First-principles data

formula	symmetry	method	remark	mixing enthalpy with respect to I$\bar{4}$2d AgInSe$_{2}$ and I$\bar{4}$2d AgInS$_{2}$ [meV atom⁻¹]
Ag$_{2}$In$_{2}$SeS$_{3}$	C2	r2SCAN+D4	doubtful: it includes the strain energy of another functional's geometry	1.486
AgInSeS	I2$_{1}$2$_{1}$2$_{1}$	HISS	-	4.305